Simulation summary

With optB86b-vdW, we obtain for TaNb3V4Al4 [Pmm2, No. 25] a density of states N(E) averaged over approximately EF ± 0.4 eV of 0.895 states/eV per atom.
With r2SCAN, we obtain for AgMnInSe3 [P1] an enthalpy of formation of -0.66 eV per atom.